First-principles data

When C on O's site next to Zr on Hf's site in monoclinic HfO2 (space group P21/c) (charge +1, spin 1/2, on the O site with 3 Hf at a mean 2.08 Å, about C1 symmetry, nucleus: Hf with 7 O at 2.04 to 2.24 Å, 3.14 Å from the atom with the most spin) is calculated with r²SCAN on HSE06 geometries (remark: the isotropic part lacks core polarization), the ¹⁷⁷Hf isotropic hyperfine parameter a_iso is 28.0 MHz and the ¹⁷⁷Hf anisotropic hyperfine parameter b (A∥ = a + 2b) is 1.76 MHz.